Simulation summary

Q: What does HSE06 give for hexagonal Co$_3$Ni$_2$Ag [P$\bar{6}$m2, no. 187]?
A: The density of states within about 0.2 eV of the Fermi energy is 0.421 states/eV per atom, the spin polarisation near the Fermi level is -47.62 % and the largest local magnetic moment (spin contribution) is 2.051 μ_B.

Q: What does PBEsol give for a monoclinic NiCo$_2$Se$_4$(010) slab [C2/m, no. 12] (3.5 Å slab)?
A: The density of states within about 0.2 eV of the Fermi energy is 0.861 states/eV per atom.

Q: What does HSE06 give for tetragonal TiNb [I4/mmm, no. 139]?
A: The density of states within about 0.2 eV of the Fermi energy is 1.341 states/eV per atom.

Task: estimate the HSEsol+SOC result for a tetragonal SrRuZnP(100) slab [P4/nmm, no. 129] (11.8 Å slab).
Answer: density of states within about 0.2 eV of the Fermi energy 0.308 states/eV per atom

Q: What does r²SCAN+rVV10 give for the (001) surface of Ru4Ni3 [C2/m] (7.6 Å film)?
A: The density of states within about 0.2 eV of the Fermi energy is 1.317 states/eV per atom.

Q: What does HSE06 give for a tetragonal TaNb$_4$Ga$_3$(101) slab [I4/mcm, no. 140] (4.5 Å slab) (remark: doubtful: the average over energy may be far from the value at the Fermi level itself, and can even change the other way)?
A: The density of states within about 0.2 eV of the Fermi energy is 0.538 states/eV per atom.

Q: What does r²SCAN+D3(BJ)-ATM+SOC give for the (101) surface of Hf5PtZn4 [P4/mmm] (6.5 Å film)?
A: The density of states within about 0.2 eV of the Fermi energy is 0.774 states/eV per atom.

Task: estimate the SG4 result for LaNi2GeN [Cmcm].
Answer: density of states within about 0.2 eV of the Fermi energy 0.582 states/eV per atom

Q: What does PBEsol give for tetragonal Au$_2$GaSb [I$\bar{4}$2d, no. 122]?
A: The density of states within about 0.2 eV of the Fermi energy is 0.398 states/eV per atom.

Task: estimate the HSEsol+SOC result for a tetragonal La$_2$Rh$_2$Au(100) slab [P4/mbm, no. 127] (11.1 Å slab).
Answer: density of states within about 0.2 eV of the Fermi energy 0.352 states/eV per atom

Task: estimate the HSE12 result for Ni2TbB2C [#139].
Answer: density of states within about 0.2 eV of the Fermi energy 0.245 states/eV per atom, spin polarisation near the Fermi level 26.87 % and largest local magnetic moment (spin contribution) 5.993 μ_B

Task: estimate the r²SCAN+rVV10 result for the (10-10) surface of TaNiGa [P-62m] (21.7 Å film).
Answer: density of states within about 0.2 eV of the Fermi energy 0.572 states/eV per atom

Task: estimate the r2SCAN result for tetragonal HfTiTaPd [P4mm, no. 99].
Answer: density of states within about 0.2 eV of the Fermi energy 0.846 states/eV per atom and average Fermi velocity 4.078 10⁵ m/s

Task: estimate the r²SCAN+SOC result for orthorhombic La$_2$GaTe [Cmcm, no. 63].
Answer: density of states within about 0.2 eV of the Fermi energy 0.655 states/eV per atom

Task: estimate the r²SCAN+rVV10 result for tetragonal MoCr$_4$ [I4/m, no. 87].
Answer: density of states within about 0.2 eV of the Fermi energy 0.642 states/eV per atom

Task: estimate the r²SCAN+SOC result for an orthorhombic Zr$_2$ZnN(100) slab [Cmcm, no. 63] (8.1 Å slab).
Answer: density of states within about 0.2 eV of the Fermi energy 0.640 states/eV per atom

Task: estimate the HSE06 result for a film with its surfaces parallel to the (100) planes of ordered Hf$_{0.5}$Ti$_{0.5}$C (around 10 Å thick, {110} surface in the parent cubic setting).
Answer: density of states within about 0.2 eV of the Fermi energy 0.232 states/eV per atom

Q: What does BLYP give for tetragonal ZrTiGe [I4/mmm, no. 139]?
A: The density of states within about 0.2 eV of the Fermi energy is 0.995 states/eV per atom.

Task: estimate the HSE06 result for the (010) surface of Cu2AsSe2S [Cmc21] (7.3 Å film).
Answer: density of states within about 0.2 eV of the Fermi energy 0.389 states/eV per atom

Task: estimate the mBEEF result for a sheet of Hf3ZrS4Te4 [Pm] (1 layer).
Answer: density of states within about 0.2 eV of the Fermi energy 0.098 states/eV per atom

Q: What does LDA give for tetragonal Ti$_2$CuH$_2$ [I4/mmm, no. 139]?
A: The density of states within about 0.2 eV of the Fermi energy is 0.690 states/eV per atom.

Task: estimate the r2SCAN result for tetragonal LaInO [P4/nmm, no. 129] (remark: doubtful).
Answer: density of states within about 0.2 eV of the Fermi energy 0.434 states/eV per atom

Q: What does BEEF-vdW give for a tetragonal BaNiRuGe$_2$(100) slab [I$\bar{4}$m2, no. 119] (8.1 Å slab)?
A: The density of states within about 0.2 eV of the Fermi energy is 0.555 states/eV per atom.

Q: What does HSE03 give for a film with its surfaces parallel to the (110) planes of Pd$_2$AuZn (about 9 Å thick, with copper in place of the outermost gold)?
A: The density of states within about 0.2 eV of the Fermi energy is 0.201 states/eV per atom.

Task: estimate the WC result for a tetragonal Mg$_5$AgSn$_4$(110) slab [P4/mmm, no. 123] (4.7 Å slab) (remark: doubtful).
Answer: density of states within about 0.2 eV of the Fermi energy 0.331 states/eV per atom

Q: What does r2SCAN give for a film with its surfaces parallel to the (100) planes of La$_5$Ir$_2$Zn$_5$ (about 12 Å thick, orientation given in the ordered crystal's axes, with scandium in place of the outermost lanthanum)?
A: The density of states within about 0.2 eV of the Fermi energy is 0.852 states/eV per atom.

Q: What does HSE06 give for tetragonal CuO [I4/m, no. 87]?
A: The density of states within about 0.2 eV of the Fermi energy is 0.413 states/eV per atom.

Task: estimate the HISS result for the (110) surface of MoIr2Al [P4/mmm] (6.0 Å film).
Answer: density of states within about 0.2 eV of the Fermi energy 0.622 states/eV per atom

Q: What does vdW-DF2 give for tetragonal Ca$_6$AuAg [I4/mmm, no. 139]?
A: The density of states within about 0.2 eV of the Fermi energy is 0.967 states/eV per atom.

Task: estimate the r2SCAN result for tetragonal CaNiSi$_3$ [I4mm, no. 107].
Answer: density of states within about 0.2 eV of the Fermi energy 0.273 states/eV per atom

Task: estimate the r²SCAN+SOC result for an orthorhombic TiAu$_2$Zn$_2$(010) slab [Cmcm, no. 63] (8.6 Å slab).
Answer: density of states within about 0.2 eV of the Fermi energy 0.627 states/eV per atom

Task: estimate the mTASK result for the (101) surface of Ru2CoAl3 [P4/mmm] (8.4 Å film) (remark: doubtful: the cells may be in different spin or electronic states, so their differences needn't come from the stated change).
Answer: density of states within about 0.2 eV of the Fermi energy 0.499 states/eV per atom